Simulation summary

HSE06 (relaxed in HSE06) run on an O vacancy in amorphous InGaZnO4 of low density (5.53 g/cm³) (remark: a learned potential made the glass; not checked against measurements; the RPA puts such levels lower in energy) finished: standard deviation across samples of the thermodynamic (+2/0) transition level, each charge state at its most stable site = 0.11 eV